According to r2SCAN, monoclinic zirconium(IV) molybdate (No. 15) (uniaxially strained by -2.4% along [010]) (remark: without LO-TO splitting) has a highest zone-center phonon of 1021 cm-1.
At the HSE06 level, HfMnPt2 (I4/mmm) shows a magnetic moment of 1.14 μB/atom.